Calculated properties

Crystal, Space group, System, Functional, Result
CsNaTe, P4/nmm, "(100) surface, 10.5 Å film", DFT (LDA), ionization potential 3.82 eV
TaVO5, #2, -, DFT-r2SCAN, average nearest-neighbor distance around V (CN = 6) 1.905 Å
(010) YScO4 surface, #8, 7.1 Å thick film, DFT-r2SCAN, CBM depth below vacuum 1.19 eV
HgPb2Br4, C2/m, -, DFT-r2SCAN, a-axis length 16.51 Å; cell parameter along the b axis 4.453 Å; unit cell dimension c 8.155 Å; density 5.702 g/cm³; average nearest-neighbor distance ⟨dNN⟩ 3.031 Å; cell angle beta (conventional cell) 114.8 degrees